Calculations on Cu3TaS4(100) with a LiBr(100) overlayer with r²SCAN+rVV10 yield a smallest cross-interface atomic separation of 2.45 Å. With r²SCAN+rVV10, we obtain for CdF2(110) with a RuO2(110) overlayer, coincidence cell 2 (remark: this method failed a lab check: work of separation) a work of interfacial separation of 0.994 J/m^2. With DFT (r2SCAN), we obtain for ZrN (space group P63/mmc) a theoretical density of 7.23 g/cm³, a decomposition energy (negative if stable) of -92 meV atom⁻¹, a crystal binding energy relative to isolated atoms of 7.19 eV atom⁻¹ and a DOS(EF) of 0.10 per eV per atom. As measured, ZrN (Fm-3m) has a density of 7290 kg/m³ (theoretical pore-free density). As measured, ZrN (NaCl type, Fm-3m) has a cohesive energy of 7.48 eV per atom. With r²SCAN+rVV10, we obtain for BeO(10-10) with an AuSn(10-11) overlayer (remark: this method failed a lab check: work of separation) a work of interfacial separation of 0.547 J/m^2. With r²SCAN+rVV10, we obtain for a film of Cd(0001) on TiAl-terminated Ti3AlC(001) (antiperovskite type) a work of separation (WoS) of 1.70 J/m^2, a work of adhesion (capped at twice the metal surface energy) of 0.919 J/m^2, an equilibrium contact angle of 0 ° and an equilibrium interfacial distance d0 of 2.36 Å. Calculations on BaWO4(001)/Cu3NbSe4(100) with r²SCAN+rVV10 with HSE06 band edges yield a valence band step from Cu3NbSe4 to BaWO4 of -3.01 eV and a conduction band step from Cu3NbSe4 to BaWO4 of 1.06 eV. Calculations on MgO(100) with a TaC(100) overlayer with r²SCAN+rVV10 (remark: this method failed a lab check: work of separation) yield a work of interfacial separation of 0.561 J/m^2. With r²SCAN+rVV10, we obtain for NaI(110) with a Bi(01-12) overlayer a smallest cross-interface atomic separation of 3.52 Å and a potential step due to the interface dipole of 0.145 eV.